According to DFT-LDA, GeSi6 (space group R3m, no. 160) (biaxially strained by +2% in the (0001) plane) (remark: doubtful: a label or description may not fit the structure that was computed) has an electron effective mass m* of 0.29 m₀. At the GGA-PBEsol level, ordered Hg0.125Zn0.875Te (space group Pm, no. 6) (biaxially strained by +1.5% in the (010) plane) shows an electron effective mass m* of 0.06 m₀. According to PBE+D3(BJ), ordered MgCl1.5Br0.5 (space group P3m1, no. 156) has an electron effective mass m* of 0.36 m₀. According to GFN1-xTB (tight binding), GeSi2N4 (space group Pm, no. 6) has an electron effective mass m* of 0.89 m₀. At the GGA-PBEsol level, a two-dimensional structure of Sc2SeTe2 (uniaxial ΔL/L0 = -2.4% along the in-plane direction orthogonal to a shortest lattice vector) (remark: doubtful) shows an electron effective mass m* of 0.45 m₀. According to PBE+D3(BJ), Na2H2OSe (space group Pm) (at 12 GPa) (remark: doubtful) has an electron effective mass m* of 0.29 m₀. At the GGA-PBE level, InScSe3 (space group P6_3/mmc, no. 194) (remark: doubtful: the gap is so narrow that the bands may be inverted) shows an electron effective mass m* of 0.05 m₀. According to GGA-PBE, ordered CuCl0.5Br0.5 (space group P3m1, no. 156) has an electron effective mass m* of 0.17 m₀. At the rev-vdW-DF2 level, Pb2SnO3 (space group P2_1/m, no. 11) (-2.4% strain applied along the [100] axis) shows an electron effective mass m* of 0.30 m₀. At the GGA-PBEsol level, ordered Sn0.25Si0.75O2 (space group P2/m, no. 10) shows an electron effective mass m* of 0.41 m₀. According to GGA-PBE, ZrGeO4 (space group Cmmm, no. 65) has an electron effective mass m* of 0.35 m₀. According to GGA-PBEsol, CsLaO2 (space group P63/mmc) has an electron effective mass m* of 0.53 m₀.